Simulation summary

formula  space group  case  method  result  experiment
chalcopyrite magnesium silicon nitride  -  (110) slab, 8.1-Å-thick slab  DFT-PBE  ionisation energy 5.28 eV  -
monoclinic Cd4 Hg1 Te6 Zn1  Pm  -  PET-OMAD-S (machine-learned potential)  shear sound speed (polycrystalline) 1.526 km/s; θD from elastic constants 158.7 K  -
rhombohedral Cr2 Ge1 Se6 Si1  R3  nanosheet, layer number N = 1  DFT (LDA)  max. atomic spin moment ms 2.819 μB  -
orthorhombic ordered InP0.25As0.75  Amm2  -  DFT-PBEsol  B0 58 GPa  -
monoclinic Ag2 Cu1 Sn1  P21/m  (010) slab, 4.6-Å-thick slab  PBEsol+D3(BJ)  DOS within ~0.2 eV of EF 0.464 states/eV per atom  -
tetragonal potassium bifluoride (KHF2)  I4/mcm  -  DFT (LDA)  a 5.462 angstrom; cell length c 6.507 angstrom; theoretical density 2.672 g/cm³; ⟨dNN⟩ 1.519 angstrom; average bond length from K to its 8 closest atoms 2.645 angstrom  a = 5.67, c = 6.81 Å (tetragonal), density = 2.37 g/cm³ (α, relative density)
trigonal Cu1 Pt1 Sn2  P-3m1  (10-10) slab, 7.0-Å-thick slab  DFT (LDA)  ⟨dNN⟩ 2.600 angstrom; distance between the top and bottom atomic planes of the slab 5.536 angstrom; minimum distance between any two atoms 2.590 angstrom  -
rhombohedral C1 Ge1 Si2  R3m  (11-20) slab, 3.5-Å-thick slab  DFT-PBE  ionisation energy 4.80 eV  -